First-principles data

formula	symmetry	functional	D(E) averaged from about 0.2 eV below to about 0.2 eV above EF [states/eV per atom]	average band velocity magnitude at EF [10⁵ m/s]	ΔE relative to the B1 phase [meV/atom]
N1 Pa1	No. 186	rev-vdW-DF2	1.286	1.911	564.4